Computed values

Task: estimate the SevenNet-l3i5+D3(BJ) (machine-learned potential) result for CdMgGe2O6 (#146).
Answer: lowest zone-centre optic mode frequency (negative when imaginary) 129.1 cm-1

Q: What does GGA-PBEsol give for B2Te5 (#87)?
A: The lowest zone-centre optic mode frequency (negative when imaginary) is 85.21 cm-1.

Q: What does SevenNet-0 (machine-learned potential) give for Cd3BN3 (#123)?
A: The lowest zone-centre optic mode frequency (negative when imaginary) is 50.52 cm-1.

Q: What does PET-MAD-S 1.6 (machine-learned potential) give for Cu3Bi (Fm-3m)?
A: The lowest zone-centre optic mode frequency (negative when imaginary) is 63.71 cm-1.

Q: What does GGA-PBEsol give for tetragonal yttrium dicarbide (#139)?
A: The lowest zone-centre optic mode frequency (negative when imaginary) is 339.7 cm-1.

Q: What does Stillinger-Weber (force field) give for Zn5CdSTe5 (#156)?
A: The lowest zone-centre optic mode frequency (negative when imaginary) is 29.33 cm-1.

Q: What does vdW-DF-cx give for Pb3Y (#221) (cell parameters taken from CaPb3)?
A: The lowest zone-centre optic mode frequency (negative when imaginary) is 59.33 cm-1.

Q: What does PET-OMat-S (machine-learned potential) give for Mg3ZnSe4 (Pm-3m)?
A: The lowest zone-centre optic mode frequency (negative when imaginary) is -28.67 cm-1.

Task: estimate the GGA-PBE result for SnSi5 (P3m1).
Answer: lowest zone-centre optic mode frequency (negative when imaginary) 71.09 cm-1

Task: estimate the SevenNet-l3i5 (machine-learned potential) result for LaMg7 (#123) ((001)-plane biaxial strain: +2%).
Answer: lowest zone-centre optic mode frequency (negative when imaginary) 62.79 cm-1

Task: estimate the PET-OMat-S (machine-learned potential) result for silicon dioxide (#180) ((0001)-plane biaxial strain: +1.5%).
Answer: lowest zone-centre optic mode frequency (negative when imaginary) -69.52 cm-1

Task: estimate the PET-MAD-S 1.6 (machine-learned potential) result for WTi5C3 (#8).
Answer: lowest zone-centre optic mode frequency (negative when imaginary) 141.4 cm-1